Computed values

We ran LDA (VWN) on a sheet of 1T-TaTe2 (P-3m1) (1 layer) and found that its D(E) averaged from about 0.2 eV below to about 0.2 eV above EF is 0.722 states/eV per atom.
We ran HSE06 hybrid DFT on the (11-20) surface of CaLaPd4Ge2 (P-6m2) (10.9 Å film) and found that its D(E) averaged from about 0.2 eV below to about 0.2 eV above EF is 0.516 states/eV per atom.
We ran HSE12 on the Sc₂Se (100) surface (Pnma) (10.8 Å thick) and found that its D(E) averaged from about 0.2 eV below to about 0.2 eV above EF is 0.502 states/eV per atom.
We ran r2SCAN meta-GGA on a (100)-oriented slab of YFe₄Ge₂ (roughly 7 Å in thickness, outermost Ge sites occupied by Sn) and found that its D(E) averaged from about 0.2 eV below to about 0.2 eV above EF is 0.799 states/eV per atom, its spin polarisation in the vicinity of the Fermi level is -21.44 % and its maximum atom-resolved spin moment is 2.674 μB.
When the Y₂Pd₆B (101̄1) surface (R3̄m) (9.7 Å thick) is calculated with DFT (PBEsol) (remark: doubtful), the D(E) averaged from about 0.2 eV below to about 0.2 eV above EF is 0.321 states/eV per atom.
We ran DFT (PBEsol) on a (100) film of TaCo2Ni (about 9 Å thick, with Cu for the outermost Co) and found that its D(E) averaged from about 0.2 eV below to about 0.2 eV above EF is 0.918 states/eV per atom, its spin polarisation in the vicinity of the Fermi level is -10.70 % and its maximum atom-resolved spin moment is 0.579 μB.
When the VCrFeSi (110) surface (F4̄3m) (6.0 Å thick) is calculated with DFT (PBEsol), the D(E) averaged from about 0.2 eV below to about 0.2 eV above EF is 0.839 states/eV per atom, the spin polarisation in the vicinity of the Fermi level is -18.49 % and the maximum atom-resolved spin moment is 2.145 μB.
We ran DFT (PBEsol) on a (001)-oriented slab of ZrTi₃Nb₃ (thickness: approx. 15 Å, indexing: ordered cell, substitution: Ta for outermost Zr) and found that its D(E) averaged from about 0.2 eV below to about 0.2 eV above EF is 1.413 states/eV per atom.